Hf2ZrS6 (P-31m) by rev-vdW-DF2 -> maximum zone-centre phonon frequency ω$_{max}$ of the modelled cell 324.2 cm^-1, E$_{mix}$ (ref. HfS$_{2}$ and ZrS$_{2}$, both P$\bar{3}$m1) 0.568 meV atom⁻¹
Ba$_{2}$SrSb$_{2}$ (P$\bar{3}$m1) by HSE06 -> calculated band gap 0.65 eV
MoCl$_{6}$ (P$\bar{3}$1m), at 0.5 GPa by r²SCAN+D3(BJ) -> frequency of the lowest Γ-point optical mode (negative values denote imaginary frequencies) 74.99 cm^-1
Sr$_{2}$CdO$_{3}$ (Immm) by r²SCAN0 -> volume per atom 15.4 A^3/atom
Sr$_{2}$AlNbO$_{6}$ (strontium aluminum niobate) (Fm$\bar{3}$m), under biaxial strain of +1% in the (110) plane by PBEsol -> calculated minimum vertical band gap 2.967 eV
Cd2Pb2SeS3 (C2) by LDA (remark: doubtful: it includes the strain energy of another functional's geometry) -> formation energy per atom -0.53 eV per atom
BaCaAg$_{2}$AsP (C2/m) by PET-MAD-S 1.6 (machine-learned potential) -> formation energy per atom -0.90 eV per atom
HfPt$_{4}$Se$_{9}$Te (P3m1), under biaxial strain of +0.8% in the (0001) plane by r²SCAN+D3(BJ) -> electronic density of states near the Fermi level (within about 0.4 eV) 0.225 states/eV per atom, E(ε) − E(0) 1.518 meV atom⁻¹, avg. in-plane stress (+ = tension) 1.294 GPa
tetragonal strontium molybdate(VI) by HSE06+BSE -> E$_{B}$ of the lowest-lying direct exciton 1.750 eV, energy of the first bright exciton 3.814 eV, 589 nm refractive index with excitonic contributions included 2.026 [observed: refractive index 1.91 (at 589 nm)]
YZn$_{2}$Ge (P4/mmm), +2.4% (001) biaxial strain, out-of-plane dimension fixed by AM05 -> calculated band gap 0.00 eV
BaCa$_{2}$Br$_{6}$ (P$\bar{3}$1m) by PET-OMat-S (machine-learned potential) -> volume per atom 38.1 A^3/atom
In$_{3}$AlN$_{4}$ (P$\bar{4}$3m) by PBEsol (remark: without LO-TO splitting) -> highest-frequency Γ mode without LO–TO splitting 631 cm^-1
Ta$_{5}$Mo$_{2}$ (R$\bar{3}$m) by r2SCAN -> ab-plane electron-phonon resistivity at 300 K 15.62 micro-ohm cm, phonon contribution to the c-axis resistivity at 300 K 17.81 micro-ohm cm, λ$_{e}$-ph 0.713, electron MFP at 300 K 5.063 nm
ceria (ceric oxide), -1.5% strain applied along the [001] axis by HSE06+BSE (remark: doubtful) -> E$_{B}$ of the lowest-lying direct exciton 0.424 eV, energy of the first bright exciton 3.243 eV, 589 nm refractive index with excitonic contributions included 2.725 [observed: unstrained CeO2 (fluorite, Fm-3m): refractive index 2.2 (infrared)]
TaRu$_{3}$Al$_{2}$ (P4/mmm) by r2SCAN -> volume per atom 14.2 A^3/atom
Pd$_{4}$Ag (C2/m) by PBEsol+DMFT -> calculated band gap 0.00 eV
Co2WSi3 (P-4m2) by HISS+SOC -> calculated minimum vertical band gap 1.103 eV, directional harmonic mean hole mass ⟨1/m$_{h}$*⟩⁻¹ 0.362 m₀
Ta$_{2}$Nb$_{3}$W (Cmmm) by r2SCAN -> volume per atom 17.6 A^3/atom
InAl$_{2}$P$_{2}$As (I$\bar{4}$m2) by PET-OMAD-S (machine-learned potential) -> Hill shear modulus 34.47 GPa, isotropic Young's modulus in the Voigt–Reuss–Hill (VRH) scheme 89.09 GPa, elastic stiffness c11 127.4 GPa, elastic stiffness c12 32.08 GPa, elastic stiffness c13 55.60 GPa, elastic stiffness c33 101.4 GPa
Rb$_{4}$SnPbAs$_{4}$ (I222) by HSE06 -> theoretical density 4.236 g/cm^3, average nearest-neighbor distance 3.018 Å, unit-cell edge length a 7.105 Å, b-axis length 7.558 Å, lattice parameter c 14.12 Å, average bond length from Sn to its 4 closest atoms 2.641 Å
Ti2SSeTe2 (P3m1) by BEEF-vdW -> electronic density of states near the Fermi level (within about 0.2 eV) 0.485 states/eV per atom
Nb5VIn2 (I4/mmm) by PET-OMAD-S (machine-learned potential) -> frequency of the lowest Γ-point optical mode (negative values denote imaginary frequencies) 70.88 cm^-1
Y$_{2}$Pt$_{2}$Te (P$\bar{6}$m2), fixed Y$_{2}$Ni$_{2}$Te cell by PBEsol -> electronic density of states near the Fermi level (within about 0.2 eV) 0.367 states/eV per atom, Drude plasma frequency for light polarized in the basal plane 1.754 eV, ω$_{p}$ ∥ c 1.349 eV, directionally averaged resistivity–mean free path product 79.36 10⁻¹⁶ Ω m², in-plane ρ$_{0}$ × λ (⊥ c) 71.89 10⁻¹⁶ Ω m², (ρλ)_c 100.2 10⁻¹⁶ Ω m²
BeSeO4 (I-4) by PBEsol -> Hill shear modulus 25.74 GPa, isotropic Young's modulus in the Voigt–Reuss–Hill (VRH) scheme 59.97 GPa, elastic stiffness c11 68.29 GPa, elastic stiffness c12 -11.43 GPa, elastic stiffness c13 25.36 GPa